Fm-3m LiBr(100) on F-43m CuCl(110), fit 2
functional: r2SCAN+rVV10
interfacial work of separation: 0.144 J/m^2
minimum distance across the interface d_min: 2.99 Å
interface dipole (ID): -0.173 eV

Li on BP(110)
functional: r2SCAN with HSE06 band edges
remark: this method failed a lab check: a barrier's change between two contacts on one III–V crystal; this method failed a lab check: a barrier's change between two nitrides or other such compounds on Si or Ge
n-SBH: 1.15 eV
p-SBH: 0.793 eV

amorphous SiO2/HfO2 with an oxide layer of Pm
functional: DFT-r2SCAN
remark: a learned potential made the glass
added stack thickness Δt: 2.66 Å
(E − E_crystalline oxide) per cation: -0.294 eV

orthorhombic BaCO3(001)/orthorhombic AlGaN2(010) [wurtzite (10-10)] interface
functional: r2SCAN+rVV10
interfacial work of separation: 0.918 J/m^2
minimum distance across the interface d_min: 2.09 Å
interface dipole (ID): -2.54 eV

KLaO2 [P63/mmc]
functional: DFT-r2SCAN
incompressibility: 70 GPa

orthorhombic Hf3AlN(001)/monoclinic B4C(010) interface
functional: r2SCAN+rVV10
remark: this method failed a lab check: work of separation
interfacial work of separation: 4.11 J/m^2

1T-TaSe2–Bi2Te3 monolayer interface
functional: r2SCAN+rVV10
W_ad (unrelaxed): 0.272 J/m^2
sheet-to-surface distance: 3.41 Å
WF of the contact: 4.83 eV

cubic C(110)/orthorhombic MgSiN2(010) interface
functional: r2SCAN+rVV10 with HSE06 band edges
hole barrier from the film into the substrate: 1.92 eV
electron barrier from the substrate into the film: 1.63 eV

cubic SrO(100)/monoclinic PbTi3O7(100) interface
functional: r2SCAN+rVV10
interfacial work of separation: 1.36 J/m^2
minimum distance across the interface d_min: 1.82 Å
interface dipole (ID): -0.973 eV

delafossite PtCoO2(01-12) on top of B3 BeTe(110)
functional: r2SCAN+rVV10 with HSE06 band edges
remark: this method failed a lab check: a barrier's change between two metals on one substrate
n-SBH: 1.64 eV
p-SBH: 0.748 eV

CdSe(0001) covered by Au
functional: DFT-r2SCAN
interfacial energy per unit area (γ_int): 0.567 J/m^2

Fd-3m HfW2(100) on Fd-3m Si(100)
functional: r2SCAN+rVV10
minimum distance across the interface d_min: 2.48 Å
interface dipole (ID): -0.277 eV

antifluorite Rh2P(100)/cubic NaCl(100) interface, lattice match 2
functional: r2SCAN+rVV10
remark: this method failed a lab check: work of separation
interfacial work of separation: 0.728 J/m^2

F-43m GaN(111)A on R3m MoS2(0001)
functional: r2SCAN+rVV10 with HSE06 band edges
hole barrier from the film into the substrate: -2.02 eV
electron barrier from the substrate into the film: -0.430 eV

Fm-3m Na2Se(110) on P21/c As2Se3(010), fit 2
functional: r2SCAN+rVV10 with HSE06 band edges
hole barrier from the film into the substrate: -0.326 eV
electron barrier from the substrate into the film: 0.656 eV

double-layer AlGeTe
functional: r2SCAN+rVV10
remark: this method failed a lab check: work of separation
work of adhesion: 0.239 J/m^2